DFT results

Formula  Case  Theory  Remark  Result
O vacancy in the interfacial region of orthorhombic HfO₂(100) on amorphous SiO₂  interface 1, 1.8 Å deep in orthorhombic HfO₂, Hf coordination 3  DFT-HSE06  one site in one model; this method missed its lab check  trap level Et(0/-2) referenced to EV of orthorhombic HfO₂ 4.98 eV; EC − ε(0/-2) for orthorhombic HfO₂ 1.05 eV; E(0/-2) − EV, with EV of amorphous SiO₂ 5.55 eV; trap level (0/-2) below EC of a-SiO₂ 1.92 eV
O vacancy in the interfacial region of orthorhombic HfO₂(100) on amorphous Al₂O₃  site bonded to 1 Al and 2 Hf, 0.1 Å on the orthorhombic HfO₂ side of interface 2  DFT-HSE06  one site in one model; a metastable level; this method missed its lab check  trap level Et(+2/+1) referenced to EV of orthorhombic HfO₂ 4.63 eV; EC − ε(+2/+1) for orthorhombic HfO₂ 1.41 eV; E(+2/+1) − EV, with EV of amorphous Al₂O₃ 4.13 eV; trap level (+2/+1) below EC of a-Al₂O₃ 1.31 eV; trap level Et(+1/0) referenced to EV of orthorhombic HfO₂ 3.89 eV; EC − ε(+1/0) for orthorhombic HfO₂ 2.14 eV